Q: What does r2SCAN with spin–orbit coupling give for Pt4NiV5 [P4/mmm, no. 123]?
A: The m_orb(Ni) for M ∥ c is 0.026 Bohr magnetons and the orbital moment per Ni atom (M ∥ a) is 0.017 Bohr magnetons.

Task: estimate the r2SCAN with spin–orbit coupling result for CrRh5Zn4 [P4/mmm].
Answer: m_orb(Cr) for M ∥ c 0.009 Bohr magnetons and orbital moment per Cr atom (M ∥ a) 0.004 Bohr magnetons

Task: estimate the r2SCAN with spin–orbit coupling result for VTiRbS4 [Cm, no. 8].
Answer: V orbital magnetic moment (spin quantization axis along [1 0 0.45]) -0.030 Bohr magnetons

Task: estimate the r2SCAN with spin–orbit coupling result for hcp Fe [P63/mmc].
Answer: m_orb(Fe) for M ∥ c 0.048 Bohr magnetons and orbital moment per Fe atom (M ∥ a) 0.054 Bohr magnetons

Q: What does r2SCAN with spin–orbit coupling give for Zn7Co5Sc [Imm2, no. 44]?
A: The m_orb(Sc) for M ∥ c is -0.006 Bohr magnetons and the μ_orb of Sc (spins ∥ b) is -0.009 Bohr magnetons.

Task: estimate the r2SCAN with spin–orbit coupling result for Bi2CrY6 [P-62m, no. 189].
Answer: m_orb(Cr) for M ∥ c -0.020 Bohr magnetons, m_orb(Bi) for M ∥ c 0.006 Bohr magnetons, orbital moment per Cr atom (M ∥ a) -0.027 Bohr magnetons and orbital moment per Bi atom (M ∥ a) 0.008 Bohr magnetons

Q: What does r2SCAN with spin–orbit coupling give for Ir3Rh2Cr3 [Immm, no. 71]?
A: The m_orb(Rh) for M ∥ c is 0.023 Bohr magnetons and the μ_orb of Rh (spins ∥ b) is 0.031 Bohr magnetons.

Task: estimate the r2SCAN with spin–orbit coupling result for CuFeZr6 [I4/mmm, no. 139].
Answer: m_orb(Fe) for M ∥ c 0.028 Bohr magnetons and orbital magnetic moment of iron with spins along [1 −1 0] 0.028 Bohr magnetons

Q: What does r2SCAN with spin–orbit coupling give for Al5Co4Mn [P4/mmm, no. 123]?
A: The m_orb(Mn) for M ∥ c is 0.025 Bohr magnetons and the orbital moment per Mn atom (M ∥ a) is 0.015 Bohr magnetons.

Task: estimate the r2SCAN with spin–orbit coupling result for AlGa4Mn [I4/mcm, no. 140].
Answer: m_orb(Mn) for M ∥ c 0.015 Bohr magnetons and orbital moment per Mn atom (M ∥ a) 0.019 Bohr magnetons

Q: What does r2SCAN with spin–orbit coupling give for CoNi3Pd [P21/m]?
A: The Co orbital magnetic moment (spin quantization axis along [1 0 −0.55]) is 0.085 Bohr magnetons, the Pd orbital magnetic moment (spin quantization axis along [1 0 −0.55]) is 0.022 Bohr magnetons, the Co orbital magnetic moment (spin quantization axis along [0.97 0 1]) is 0.083 Bohr magnetons and the Pd orbital magnetic moment (spin quantization axis along [0.97 0 1]) is 0.024 Bohr magnetons.

Task: estimate the r2SCAN with spin–orbit coupling result for Pd9CrMg2 [P4/mmm, no. 123].
Answer: m_orb(Cr) for M ∥ c 0.007 Bohr magnetons and orbital moment per Cr atom (M ∥ a) 0.011 Bohr magnetons

Q: What does r2SCAN with spin–orbit coupling give for FeBaP [P4/nmm, no. 129]?
A: The orbital magnetic moment of iron with spins along [1 −1 0] is 0.069 Bohr magnetons and the m_orb(Fe) for M ∥ c is 0.055 Bohr magnetons.

Q: What does r2SCAN with spin–orbit coupling give for IrBa2O4 [P4/mmm, no. 123]?
A: The m_orb(Ir) for M ∥ c is -0.037 Bohr magnetons, the m_orb(O) for M ∥ c is 0.024 Bohr magnetons, the orbital moment per Ir atom (M ∥ a) is 0.236 Bohr magnetons and the orbital moment per O atom (M ∥ a) is 0.000 Bohr magnetons.

Q: What does r2SCAN with spin–orbit coupling give for Ni5Cr [Cmmm, no. 65]?
A: The m_orb(Cr) for M ∥ c is 0.008 Bohr magnetons and the μ_orb of Cr (spins ∥ b) is 0.001 Bohr magnetons.

Task: estimate the r2SCAN with spin–orbit coupling result for Ga2CrNb3C2 [P3m1, no. 156].
Answer: m_orb(Cr) for M ∥ c -0.002 Bohr magnetons and orbital moment per Cr atom (M ∥ a) -0.004 Bohr magnetons

Q: What does r2SCAN with spin–orbit coupling give for InIr2Fe4Si [P-4m2, no. 115]?
A: The m_orb(Ir) for M ∥ c is 0.025 Bohr magnetons, the m_orb(Si) for M ∥ c is -0.004 Bohr magnetons, the orbital moment per Ir atom (M ∥ a) is 0.045 Bohr magnetons and the orbital moment per Si atom (M ∥ a) is -0.005 Bohr magnetons.

Task: estimate the r2SCAN with spin–orbit coupling result for Zn8Fe4La [I4/mmm, no. 139].
Answer: m_orb(Fe) for M ∥ c 0.058 Bohr magnetons and μ_orb of Fe (spins ∥ b) 0.053 Bohr magnetons

Q: What does r2SCAN with spin–orbit coupling give for Cr3PdTe8 [R-3m, no. 166]?
A: The m_orb(Pd) for M ∥ c is -0.006 Bohr magnetons, the m_orb(Cr) for M ∥ c is 0.008 Bohr magnetons, the orbital moment per Pd atom (M ∥ a) is -0.012 Bohr magnetons and the orbital moment per Cr atom (M ∥ a) is 0.012 Bohr magnetons.

Task: estimate the r2SCAN with spin–orbit coupling result for MnFe2Ir5 [Pbam].
Answer: orbital moment per Fe atom (M ∥ a) 0.077 Bohr magnetons

Q: What does r2SCAN with spin–orbit coupling give for Pt3Ni [Imm2, no. 44]?
A: The m_orb(Ni) for M ∥ c is 0.032 Bohr magnetons and the orbital moment per Ni atom (M ∥ a) is 0.015 Bohr magnetons.

Task: estimate the r2SCAN with spin–orbit coupling result for ZnMn2Ge [P4/mmm, no. 123].
Answer: m_orb(Mn) for M ∥ c 0.016 Bohr magnetons and orbital moment per Mn atom (M ∥ a) 0.011 Bohr magnetons

Task: estimate the r2SCAN with spin–orbit coupling result for GaFe8Ge2 [Immm, no. 71].
Answer: m_orb(Ge) for M ∥ c -0.002 Bohr magnetons

Q: What does r2SCAN with spin–orbit coupling give for Y2MnO8As [I-4m2, no. 119]?
A: The Mn orbital magnetic moment (spin quantization axis along [0.06 0 1]) is -0.027 Bohr magnetons.

Q: What does r2SCAN with spin–orbit coupling give for Sc2Ti2BiSb [I4mm]?
A: The orbital magnetic moment of titanium with spins along [110] is -0.023 Bohr magnetons.

Q: What does r2SCAN with spin–orbit coupling give for Mn2Ba2CsF11 [I4/mmm, no. 139]?
A: The orbital moment per Mn atom (M ∥ a) is -0.003 Bohr magnetons.

Q: What does r2SCAN with spin–orbit coupling give for Au4PtMn2 [C2/m, no. 12]?
A: The Mn orbital magnetic moment (spin quantization axis along [−0.20 0 1]) is 0.005 Bohr magnetons, the Pt orbital magnetic moment (spin quantization axis along [−0.20 0 1]) is 0.023 Bohr magnetons, the μ_orb of Mn (spins ∥ b) is 0.009 Bohr magnetons and the μ_orb of Pt (spins ∥ b) is 0.026 Bohr magnetons.

Q: What does r2SCAN with spin–orbit coupling give for RuFeVTi [P4mm, no. 99]?
A: The m_orb(Ti) for M ∥ c is -0.011 Bohr magnetons, the m_orb(Fe) for M ∥ c is 0.033 Bohr magnetons, the m_orb(Ru) for M ∥ c is 0.011 Bohr magnetons and the orbital moment per Ti atom (M ∥ a) is -0.013 Bohr magnetons.

Q: What does r2SCAN with spin–orbit coupling give for Pt6Pd2Co [P-6m2, no. 187]?
A: The m_orb(Co) for M ∥ c is 0.087 Bohr magnetons, the m_orb(Pd) for M ∥ c is 0.032 Bohr magnetons, the orbital moment per Co atom (M ∥ a) is 0.017 Bohr magnetons and the orbital moment per Pd atom (M ∥ a) is 0.015 Bohr magnetons.

Q: What does r2SCAN with spin–orbit coupling give for PtFe3 [Pmmm, no. 47]?
A: The m_orb(Pt) for M ∥ c is 0.099 Bohr magnetons.

Task: estimate the r2SCAN with spin–orbit coupling result for MnNaAs [P4/nmm, no. 129].
Answer: m_orb(Mn) for M ∥ c 0.018 Bohr magnetons and orbital moment per Mn atom (M ∥ a) 0.014 Bohr magnetons

Q: What does r2SCAN with spin–orbit coupling give for Ag2Pt3Pd [P-3m1, no. 164]?
A: The m_orb(Pd) for M ∥ c is 0.039 Bohr magnetons and the orbital moment per Pd atom (M ∥ a) is 0.013 Bohr magnetons.